Zr₂AlN MAX phase | DFT-r2SCAN | ρ(300 K) for 8 nm × 8 nm wire (r2SCAN, SOC-corrected where applicable): 37.7 uOhm cm | electron Drude lifetime τ_D at room temperature from r2SCAN, with spin–orbit correction if any: 11.9 fs | phonon-limited resistivity at 77 K from the Ziman formula (r2SCAN, including any spin-orbit correction): 2.69 uOhm cm | Drude plasma frequency from r2SCAN, SOC-corrected where applicable: 4.08 eV | relative increase in electron-phonon resistivity with temperature at room temperature in r²SCAN (spin-orbit correction included, if any): 0.401 % per K | ρ_max/ρ_min over directions (r2SCAN, SOC-corrected where applicable): 1.34
YMgPd [P6̄2m, #189] | DFT-r2SCAN | ρ(300 K) for 8 nm × 8 nm wire (r2SCAN, SOC-corrected where applicable): 42.4 uOhm cm | electron Drude lifetime τ_D at room temperature from r2SCAN, with spin–orbit correction if any: 7.7 fs | ρ_ph(77 K) from Ziman's resistivity formula: 11.11 uOhm cm | Drude plasma frequency from r2SCAN, SOC-corrected where applicable: 3.33 eV | relative increase in electron-phonon resistivity with temperature at room temperature in r²SCAN (spin-orbit correction included, if any): 0.350 % per K | ρ_max/ρ_min over directions (r2SCAN, SOC-corrected where applicable): 2.29
ZrNbRh₆ [Fm3̄m, #225], spin-orbit: if heavy | DFT-r2SCAN | ρ(300 K) for 8 nm × 8 nm wire (r2SCAN, SOC-corrected where applicable): 18.1 uOhm cm
Zr₄CuGa [I422, #97] | DFT-r2SCAN | ρ(300 K) for 8 nm × 8 nm wire (r2SCAN, SOC-corrected where applicable): 90.1 uOhm cm | electron Drude lifetime τ_D at room temperature from r2SCAN, with spin–orbit correction if any: 8.2 fs | ρ_ph(77 K) from Ziman's resistivity formula: 16.66 uOhm cm | Drude plasma frequency from r2SCAN, SOC-corrected where applicable: 2.48 eV | relative increase in electron-phonon resistivity with temperature at room temperature in r²SCAN (spin-orbit correction included, if any): 0.355 % per K | ρ_max/ρ_min over directions (r2SCAN, SOC-corrected where applicable): 1.54
In₁₁S₁₆ [P4̄m2, #115] | DFT-r2SCAN | ρ(300 K) for 8 nm × 8 nm wire (r2SCAN, SOC-corrected where applicable): 236.2 uOhm cm | electron Drude lifetime τ_D at room temperature from r2SCAN, with spin–orbit correction if any: 7.8 fs | ρ_ph(77 K) from Ziman's resistivity formula: 25.87 uOhm cm | Drude plasma frequency from r2SCAN, SOC-corrected where applicable: 1.91 eV | relative increase in electron-phonon resistivity with temperature at room temperature in r²SCAN (spin-orbit correction included, if any): 0.369 % per K | ρ_max/ρ_min over directions (r2SCAN, SOC-corrected where applicable): 1.34
Ca₂Ni₂Rh [Immm, #71] | DFT-r2SCAN | ρ(300 K) for 8 nm × 8 nm wire (r2SCAN, SOC-corrected where applicable): 19.8 uOhm cm | electron momentum relaxation time at room temperature (Drude model): 29.0 fs | phonon-limited resistivity at 77 K from the Ziman formula (r2SCAN, including any spin-orbit correction): 2.20 uOhm cm | intraband plasma energy at the r2SCAN level: 3.48 eV | relative increase in electron-phonon resistivity with temperature at room temperature in r²SCAN (spin-orbit correction included, if any): 0.361 % per K | ρ_max/ρ_min over directions (r2SCAN, SOC-corrected where applicable): 5.00
Mg3In [R-3m] | DFT-r2SCAN | ρ(300 K) for 8 nm × 8 nm wire (r2SCAN, SOC-corrected where applicable): 25.1 uOhm cm | electron Drude lifetime τ_D at room temperature from r2SCAN, with spin–orbit correction if any: 12.5 fs | phonon-limited resistivity at 77 K from the Ziman formula (r2SCAN, including any spin-orbit correction): 1.81 uOhm cm | Drude plasma frequency from r2SCAN, SOC-corrected where applicable: 6.10 eV | relative increase in electron-phonon resistivity with temperature at room temperature in r²SCAN (spin-orbit correction included, if any): 0.359 % per K | electrical resistivity anisotropy ratio (max/min): 1.03
CoAl₆Si₂ [P6̄2m, #189] | DFT-r2SCAN | ρ(300 K) for 8 nm × 8 nm wire (r2SCAN, SOC-corrected where applicable): 17.6 uOhm cm | electron Drude lifetime τ_D at room temperature from r2SCAN, with spin–orbit correction if any: 15.7 fs | phonon-limited resistivity at 77 K from the Ziman formula (r2SCAN, including any spin-orbit correction): 1.43 uOhm cm | Drude plasma frequency from r2SCAN, SOC-corrected where applicable: 5.13 eV | phonon-limited TCR at room temperature: 0.388 % per K | ρ_max/ρ_min over directions (r2SCAN, SOC-corrected where applicable): 2.80
ZrRh₆Ge₄ [P6̄m2, #187] | DFT-r2SCAN | ρ(300 K) for 8 nm × 8 nm wire (r2SCAN, SOC-corrected where applicable): 51.4 uOhm cm | electron Drude lifetime τ_D at room temperature from r2SCAN, with spin–orbit correction if any: 10.8 fs | phonon-limited resistivity at 77 K from the Ziman formula (r2SCAN, including any spin-orbit correction): 8.80 uOhm cm | Drude plasma frequency from r2SCAN, SOC-corrected where applicable: 3.09 eV | relative increase in electron-phonon resistivity with temperature at room temperature in r²SCAN (spin-orbit correction included, if any): 0.353 % per K | ρ_max/ρ_min over directions (r2SCAN, SOC-corrected where applicable): 1.74
Zr4ON3 [Cmmm] | DFT-r2SCAN | ρ(300 K) for 8 nm × 8 nm wire (r2SCAN, SOC-corrected where applicable): 27.4 uOhm cm | electron Drude lifetime τ_D at room temperature from r2SCAN, with spin–orbit correction if any: 4.7 fs | phonon-limited resistivity at 77 K from the Ziman formula (r2SCAN, including any spin-orbit correction): 3.20 uOhm cm | Drude plasma frequency from r2SCAN, SOC-corrected where applicable: 6.00 eV | relative increase in electron-phonon resistivity with temperature at room temperature in r²SCAN (spin-orbit correction included, if any): 0.405 % per K | ρ_max/ρ_min over directions (r2SCAN, SOC-corrected where applicable): 2.16
V₅B₆ [Cmmm, #65] | DFT-r2SCAN | ρ(300 K) for 8 nm × 8 nm wire (r2SCAN, SOC-corrected where applicable): 21.4 uOhm cm | electron momentum relaxation time at room temperature (Drude model): 22.05 fs | phonon-limited resistivity at 77 K from the Ziman formula (r2SCAN, including any spin-orbit correction): 0.45 uOhm cm | intraband plasma energy at the r2SCAN level: 4.20 eV | relative increase in electron-phonon resistivity with temperature at room temperature in r²SCAN (spin-orbit correction included, if any): 0.493 % per K | ρ_max/ρ_min over directions (r2SCAN, SOC-corrected where applicable): 1.47
AgCd₇ [P6̄m2, #187], spin-orbit: if heavy | DFT-r2SCAN | ρ(300 K) for 8 nm × 8 nm wire (r2SCAN, SOC-corrected where applicable): 19.0 uOhm cm
Nb₄SiC₂ [Cmcm, #63] | DFT-r2SCAN | ρ(300 K) for 8 nm × 8 nm wire (r2SCAN, SOC-corrected where applicable): 65.8 uOhm cm | electron Drude lifetime τ_D at room temperature from r2SCAN, with spin–orbit correction if any: 10.8 fs | phonon-limited resistivity at 77 K from the Ziman formula (r2SCAN, including any spin-orbit correction): 5.76 uOhm cm | Drude plasma frequency from r2SCAN, SOC-corrected where applicable: 3.01 eV | relative increase in electron-phonon resistivity with temperature at room temperature in r²SCAN (spin-orbit correction included, if any): 0.407 % per K | electrical resistivity anisotropy ratio (max/min): 1.37
Sc6GeS3 [P21/m] | DFT-r2SCAN | ρ(300 K) for 8 nm × 8 nm wire (r2SCAN, SOC-corrected where applicable): 163.5 uOhm cm | electron Drude lifetime τ_D at room temperature from r2SCAN, with spin–orbit correction if any: 9.3 fs | phonon-limited resistivity at 77 K from the Ziman formula (r2SCAN, including any spin-orbit correction): 20.31 uOhm cm | Drude plasma frequency from r2SCAN, SOC-corrected where applicable: 1.92 eV | relative increase in electron-phonon resistivity with temperature at room temperature in r²SCAN (spin-orbit correction included, if any): 0.373 % per K | ρ_max/ρ_min over directions (r2SCAN, SOC-corrected where applicable): 1.32
MgZr₄N₅ [C2/m, #12], spin-orbit: if heavy | DFT-r2SCAN | ρ(300 K) for 8 nm × 8 nm wire (r2SCAN, SOC-corrected where applicable): 29.8 uOhm cm
Ba₂In₇Ge [P4̄m2, #115] | DFT-r2SCAN | ρ(300 K) for 8 nm × 8 nm wire (r2SCAN, SOC-corrected where applicable): 42.5 uOhm cm | electron Drude lifetime τ_D at room temperature from r2SCAN, with spin–orbit correction if any: 9.6 fs | phonon-limited resistivity at 77 K from the Ziman formula (r2SCAN, including any spin-orbit correction): 7.26 uOhm cm | Drude plasma frequency from r2SCAN, SOC-corrected where applicable: 3.99 eV | relative increase in electron-phonon resistivity with temperature at room temperature in r²SCAN (spin-orbit correction included, if any): 0.340 % per K | ρ_max/ρ_min over directions (r2SCAN, SOC-corrected where applicable): 7.21
NbRu₆Al₅ [Immm, #71] | DFT-r2SCAN | ρ(300 K) for 8 nm × 8 nm wire (r2SCAN, SOC-corrected where applicable): 24.7 uOhm cm | electron Drude lifetime τ_D at room temperature from r2SCAN, with spin–orbit correction if any: 14.6 fs | phonon-limited resistivity at 77 K from the Ziman formula (r2SCAN, including any spin-orbit correction): 2.29 uOhm cm | Drude plasma frequency from r2SCAN, SOC-corrected where applicable: 4.19 eV | relative increase in electron-phonon resistivity with temperature at room temperature in r²SCAN (spin-orbit correction included, if any): 0.380 % per K | ρ_max/ρ_min over directions (r2SCAN, SOC-corrected where applicable): 1.67
Zr₃SiN [Cmcm, #63] | DFT-r2SCAN | ρ(300 K) for 8 nm × 8 nm wire (r2SCAN, SOC-corrected where applicable): 26.7 uOhm cm | electron Drude lifetime τ_D at room temperature from r2SCAN, with spin–orbit correction if any: 13.8 fs | phonon-limited resistivity at 77 K from the Ziman formula (r2SCAN, including any spin-orbit correction): 3.17 uOhm cm | Drude plasma frequency from r2SCAN, SOC-corrected where applicable: 3.32 eV | phonon-limited TCR at room temperature: 0.406 % per K | ρ_max/ρ_min over directions (r2SCAN, SOC-corrected where applicable): 3.73
ZrMoSi [Pnma, #62] | DFT-r2SCAN | ρ(300 K) for 8 nm × 8 nm wire (r2SCAN, SOC-corrected where applicable): 54.1 uOhm cm | electron Drude lifetime τ_D at room temperature from r2SCAN, with spin–orbit correction if any: 13.7 fs | phonon-limited resistivity at 77 K from the Ziman formula (r2SCAN, including any spin-orbit correction): 4.48 uOhm cm | intraband plasma energy at the r2SCAN level: 2.98 eV | relative increase in electron-phonon resistivity with temperature at room temperature in r²SCAN (spin-orbit correction included, if any): 0.385 % per K | ρ_max/ρ_min over directions (r2SCAN, SOC-corrected where applicable): 1.60
WC-type MoC | DFT-r2SCAN | ρ(300 K) for 8 nm × 8 nm wire (r2SCAN, SOC-corrected where applicable): 22.5 uOhm cm | electron Drude lifetime τ_D at room temperature from r2SCAN, with spin–orbit correction if any: 33.3 fs | ρ_ph(77 K) from Ziman's resistivity formula: 0.33 uOhm cm | Drude plasma frequency from r2SCAN, SOC-corrected where applicable: 4.17 eV | relative increase in electron-phonon resistivity with temperature at room temperature in r²SCAN (spin-orbit correction included, if any): 0.542 % per K | ρ_max/ρ_min over directions (r2SCAN, SOC-corrected where applicable): 1.30
Sc₃Cu₄Ge₄ [Immm, #71], spin-orbit: if heavy | DFT-r2SCAN | ρ(300 K) for 8 nm × 8 nm wire (r2SCAN, SOC-corrected where applicable): 35.0 uOhm cm
Sc₂GeS [R3̄m, #166] | DFT-r2SCAN | ρ(300 K) for 8 nm × 8 nm wire (r2SCAN, SOC-corrected where applicable): 61.1 uOhm cm | electron Drude lifetime τ_D at room temperature from r2SCAN, with spin–orbit correction if any: 23.2 fs | phonon-limited resistivity at 77 K from the Ziman formula (r2SCAN, including any spin-orbit correction): 2.65 uOhm cm | Drude plasma frequency from r2SCAN, SOC-corrected where applicable: 2.86 eV | relative increase in electron-phonon resistivity with temperature at room temperature in r²SCAN (spin-orbit correction included, if any): 0.390 % per K | ρ_max/ρ_min over directions (r2SCAN, SOC-corrected where applicable): 1.21
Sr₂N [R3̄m, #166] | DFT-r2SCAN | ρ(300 K) for 8 nm × 8 nm wire (r2SCAN, SOC-corrected where applicable): 28.4 uOhm cm | electron Drude lifetime τ_D at room temperature from r2SCAN, with spin–orbit correction if any: 84.3 fs | phonon-limited resistivity at 77 K from the Ziman formula (r2SCAN, including any spin-orbit correction): 1.16 uOhm cm | Drude plasma frequency from r2SCAN, SOC-corrected where applicable: 2.61 eV | relative increase in electron-phonon resistivity with temperature at room temperature in r²SCAN (spin-orbit correction included, if any): 0.384 % per K | electrical resistivity anisotropy ratio (max/min): 16.22
YCu4Si2 [P42/mnm], spin-orbit: if heavy | DFT-r2SCAN | ρ(300 K) for 8 nm × 8 nm wire (r2SCAN, SOC-corrected where applicable): 22.0 uOhm cm